Calculated properties

[r2SCAN] Cu₃GeSe₄ (I4̄2m): phonon-limited resistivity at 300 K along the best direction in r2SCAN = 29.51 μΩ cm, ratio of the highest to the lowest resistivity by direction in r2SCAN = 1.04, phonon-limited resistivity at 77 K by Ziman's formula in r2SCAN = 5.21 μΩ cm, rise of the phonon-limited resistivity with temperature at 300 K in r2SCAN = 0.358 % per K, Drude lifetime of the electrons at 300 K in r2SCAN = 17.9 fs, plasma energy in r2SCAN = 3.02 eV
[r2SCAN] BiZn₂VO₆ (P1̄): bulk modulus = 83 GPa
[r2SCAN] MgGaF₅ (C222₁): volume = 11 Å³/atom
[r2SCAN] La₂CuBi₄ (P4̄m2): ratio of the second-greatest to the greatest of the three principal plasma energies = 1, share of sunlight that a flat surface absorbs = 45 %, transmittance of daylight through a film 10 nm thick = 34 %, plasmonic quality −ε1/ε2 at 633 nm = 0.00, reflectance at 633 nm = 42 %, contrast of the reflectance between polarisations at 633 nm = 1 points